Calculated properties

Compound  Symmetry  Theory  Result
rhombohedral ScHf2TaCo8  R3m  DFT (r2SCAN)  DOS at EF with SOC 0.53 per eV per atom; cohesive energy including spin-orbit coupling 5.26 eV atom⁻¹
monoclinic Mg8Au2Ga  C2/m  DFT (r2SCAN)  atomic volume 19.9 Å^3/atom
orthorhombic BaLa2TiO5  Immm  r2SCAN+U  atomic volume 15.7 Å^3/atom
tetragonal Ag6GeO4(SO4)  I4_1/amd  DFT (r2SCAN)  ε1 at 633 nm 6.3; imaginary part of the dielectric function at 633 nm 1.1
rhombohedral Y3Cu2Zn7  R-3m  DFT (r2SCAN)  shear modulus 41.1 GPa; tensile modulus 107 GPa; ν 0.29; ρ_calc 6.82 g/cc; hydrostatic bulk modulus 86.5 GPa; A^U 0.09
orthorhombic Sc4AsO2  Cccm  DFT (r2SCAN)  worst-axis ρ0λ 78.8 ×10⁻¹⁶ Ω m²
monoclinic ScPuI4  P2/m  r2SCAN+rVV10  DOS at the Fermi level 0.36 per eV per atom
monoclinic Fe2CrO5  C2/c  r2SCAN+U  convex hull distance ΔE_hull 60 meV atom⁻¹; ρ_calc 4.99 g/cc